First-principles data

compound, case, functional, remark, reaction energy with each species adsorbed separately [eV]
HCOOH(ads) → COOH(ads) + H(ads) on MeCp-covered Ir(111) (1.9 MeCp/nm²), 1.61 nm² of surface per periodic cell, r2SCAN+rVV10//rev-vdW-DF2, not checked against measurements, -0.99
dissociation of adsorbed AlBr₂Cl into AlBr₂* and Cl* on Al-terminated ZrAl₃(110) (D0₂₃ structure), -, RPBE//rev-vdW-DF2, this method puts whole depositions too far uphill, -0.15